{"compound": "triclinic Rh4Co6NiRu", "space_group": "P-1", "method": "PBEsol", "net spin moment [μB/atom]": 0.94}
{"compound": "orthorhombic La4NiPt5Mn2Si8", "space_group": "Fmm2", "method": "r2SCAN", "net spin moment [μB/atom]": 0.35}